DFT results

| crystal | symmetry | case | theory | calculated Eg (direct) [eV] |
|---|---|---|---|---|
| K3HCl2 | P-3m1 | using the Rb3HCl2 cell parameters | PBEsol | 3.671 |